First-principles data

Crystal; Space group; Method; ΔEf [eV atom⁻¹]
tetragonal PaLaO4; I4_1/amd; r²SCAN; -4.0
orthorhombic InF (indium monofluoride); Pbcm; r²SCAN; -1.8